r2SCAN meta-GGA gives NaCaTiTaO$_6$ (space group Pc) a formation enthalpy of -3.2 eV per atom. r2SCAN+U gives glaucochroite (CaMnSiO$_4$) a formation enthalpy of -3.0 eV per atom. r2SCAN meta-GGA gives LaZn$_2$Al$_2$ (space group I4/mmm) a formation enthalpy of -0.5 eV per atom. r2SCAN meta-GGA gives chalcopyrite BeSnAs2 (space group I-42d) a formation enthalpy of -0.3 eV per atom. r2SCAN0 predicts that Mg$_3$ZnTe$_4$ (space group P$\bar{4}$3m) has a formation enthalpy of -1.0 eV per atom. r2SCAN meta-GGA predicts that Sc$_6$Sb$_5$Te (space group C2/m) has a formation enthalpy of -1.2 eV per atom. r2SCAN meta-GGA predicts that YPd$_3$S$_4$ (space group Pm$\bar{3}$n) has a formation enthalpy of -1.0 eV per atom. r2SCAN meta-GGA gives Fe3GaAl (space group R-3m) a formation enthalpy of -0.1 eV per atom.